crystal & symmetry & system & method & cell volume per atom [A^3/atom] \\
\hline
SnGe$_2$Si$_3$N$_8$ & C2/m & +2.4% [100] uniaxial strain & DFT (LDA) & 9.8 \\
ordered Si$_{0.5}$Sn$_{0.5}$ & Imm2 & - & AM05 & 27.3 \\
ZnSn$_2$O$_3$ & Cmm2 & at a pressure of 6 GPa & SevenNet-l3i5+D3(BJ) (machine-learned potential) & 14.1 \\
SnBaO$_2$ & P4mm & (001) biaxial strain, ε = -0.75% & PET-OMAD-S (machine-learned potential) & 17.9 \\